Calculated properties

Within HISS, the SiO2/4H-SiC(11-20) interface with one nearby C atom replaced by Si (in 4H-SiC, 3.8 Å from interface 1, site coordinated by 4 Si) (remark: one site in one model; shallow levels aren't counted) is found to have a thermodynamically stable charge state with E_F at the 4H-SiC valence band maximum of 1 e and a most stable charge state when E_F lies at the CBM of 4H-SiC of 0.00 e.